Formula & Symmetry & System & Functional & Remark & Result \\
\hline
diamond (carbon) & - & Ni_C defect, charge +1, spin 1/2, about C2v symmetry, nucleus: C with 4 C at 1.47 to 1.55 Å, 2.59 Å from the atom with the most spin, mean of 2 alike & PBEsol on HSE06 geometries & - & isotropic HFCC for ¹³C -2.20 MHz; dipolar part of the ¹³C hyperfine interaction, (A∥ − A_iso)/2 2.47 MHz; Voronoi spin population of the atom 0.018 electrons \\
4H-SiC & P63mc & Be on Si's site, 4H polytype, charge -1, spin 1/2, on the hexagonal site of Si, about Cs symmetry, nucleus: C with 3 Si at 1.85 to 1.86 Å, with the most spin & r2SCAN on HSE06 geometries & in a test radical the isotropic part was over 25% off the all-electron value & isotropic HFCC for ¹³C 111 MHz; dipolar part of the ¹³C hyperfine interaction, (A∥ − A_iso)/2 52.2 MHz \\
aluminum nitride & - & Ga_Al–C_N pair, charge +1, spin 1, about C1 symmetry, nucleus: C with 3 Al at 1.98 to 2.15 Å and 1 Ga at 2.00 Å, part of the defect and with the most spin & r2SCAN on HSE06 geometries & in a test radical the isotropic part was over 25% off the all-electron value & isotropic HFCC for ¹³C 66.8 MHz; dipolar part of the ¹³C hyperfine interaction, (A∥ − A_iso)/2 -28.0 MHz \\